Crystal; Symmetry; Theory; Mean atomic volume [Å³/atom]
In5AgNi2Pd2; P3m1; MACE-MPA-0 (machine-learned potential); 19.2